monoclinic CsRbPuO2Br4 [Cm, #8] was studied in MACE-MPA-0 (machine-learned potential) (remark: doubtful: the cell and its end members may not have kept one structure), where its mixing energy relative to Cs2PuO2Br4 and Rb2PuO2Br4 in the C2/m structure equals 2.148 meV atom⁻¹.